| compound | case | method | remark | core-level Zr 3d5/2 binding-energy shift (relative to the substrate's own line) [eV] |
|---|---|---|---|---|
| hydroxylated m-ZrO2(-111) slab with 4.5 bridge-bonded OH per nm² of surface | surface Zr atom (bonded to 6 O, and to N of the adsorbate; 1.2 Å below the adsorbate-free surface's top heavy atom) beside the adsorbed product of the step O-Hf(C5H5)(NMe2)2* + H2O → O-Hf(C5H5)(NMe2)(OH)* + HNMe2 (earlier: HfCp(NMe2)3 binds at O-H and loses NMe2 as HNMe2), at a coverage of 0.75/nm² | HSE06 ΔSCF on r2SCAN+rVV10 geometries | its lab check passed, but had no case like this; the product may have lower forms; less sure for a transition metal in a compound | 0.21 |